Task: estimate the HSE06 on r2SCAN geometries result for a Ga atom (bonded to 4 O; 3.25 Å from the defect) at an O vacancy holding one H (charge +1; as H on metal; the missing O was bonded to 2 In and 2 Zn; nearest metals Zn at 1.7 Å, In at 2.2 Å, In at 2.5 Å, Zn at 2.7 Å and Ga at 3.2 Å) in amorphous In-Ga-Zn oxide (In:Ga:Zn = 1:1:2) (remark: such values missed their lab check; a learned potential made the glass).
Answer: NQCC C_Q for Ga-71 15.5 MHz

Q: What does r2SCAN ΔSCF on r2SCAN+rVV10 geometries give for a surface O atom (bonded to 3 In, and to B of the adsorbate; 0.2 Å above the adsorbate-free surface's top heavy atom) beside reacted BCl3 (split into BCl2 (on O) and Cl (on In)) on bare (111) slab of bixbyite-phase In2O3 (areal coverage of 0.56 per square nanometer) (remark: its lab check passed, but had no case like this; other products may be lower)?
A: The O 1s BE (vs. E_vac of the adsorbate-free surface, one-point calibration to experiment) is 536.77 eV, the ΔBE(O 1s) vs. the substrate peak is 1.83 eV, the initial-state contribution to the O 1s core-level shift relative to the substrate peak is 0.94 eV and the final-state relaxation term in BE(O 1s) − BE(substrate O 1s) is 0.89 eV.

Q: What does HSE06 hybrid DFT give for Pd on Ti's site in rutile TiO2 (P42/mnm) (net spin 1 μB at charge +1 and 0 μB at charge 0) (remark: the same atoms are lower as another defect; depends on the cell's size; from an extrapolated curve; such values missed their lab check)?
A: The ΔE_rel at q = +1, initial geometry q = 0 is 1.01 eV and the Huang–Rhys S of the final charge state +1 after a vertical transition at the geometry of charge state 0 is 29.

Q: What does RPBE//rev-vdW-DF2 give for the reaction CO2* → CO* + O* on Ru/Si-terminated CsCl-type RuSi(110) precovered with 6.2 CO per nm² (0.97 nm² cell)?
A: The reverse barrier height, E_b,rev, from products at infinite separation on the surface is 1.10 eV and the E_TS(covered) − E_TS(clean), both relative to the gas phase is 0.18 eV.